Task: estimate the optB88-vdW result for MgCdIn3AlO8 (space group R3m) (remark: doubtful: it includes the strain energy of another functional's geometry).
Answer: enthalpy of mixing ΔH_mix from the R3̄m end members Mg₂In₃AlO₈ and Cd₂In₃AlO₈ 8.242 meV per atom